{"formula": "α-cristobalite SiO2(101) with 4.9 single silanols per nm²", "case": "band of the antisymmetric Hf-Cl stretch of Cl bonded to Hf (one mode per cell) at the reacting site before the step O-HfCl3* + NH3 → O-HfCl2(NH2)* + HCl (earlier: HfCl4 binds at O-H and loses Cl as HCl), 1.6 nm² cell", "xc": "rev-vdW-DF2", "remark": "not checked against measurements; less sure, as it couples to atoms that were held", "absolute IR intensity A per cell (E-field perpendicular to the surface) [km/mol]": 3.1}